Computed values

amorphous InGaZnO4 (cooled at 270 K/ps), Zn atom (with a share of the trapped electrons; neighbours O at 1.89, 1.94 and 2.07 Å; nearest metal In at 2.50 Å; 3.5 Å from the defect) at interstitial H (charge -1; as a hydroxyl; nearest metals Ga at 2.5 Å, Zn at 2.6 Å, Ga at 2.6 Å, In at 2.8 Å and Ga at 3.0 Å); DFT-r2SCAN (remark: not checked against measurements; a learned potential made the glass; metals trap two of the electrons, and in HSE06 such forms are almost never as stable as charge +1; includes a lasting rearrangement of the glass; without the cell's charged background, about 0.2 eV higher per unit of positive charge; with the core hole its sign may differ); initial-state ΔBE(Zn 1s) vs. the Zn mean in the defect-free film 0.38 eV; change in the atom's initial-state Zn 1s binding energy on introducing the defect 0.78 eV